DFT results

formula, space group, case, theory, ionization potential [eV]
Cr2Pa2O11 (0001) surface, #166, without spin polarization, r²SCAN, 8.6
SrMo4Re2Se8, P-1, (1-10) surface, r²SCAN, 5.2
ZnPd3F8 (100) surface, #65, -, r2SCAN+rVV10, 6.9
B5As3S3, Cc, (010) surface, r2SCAN+rVV10, 5.5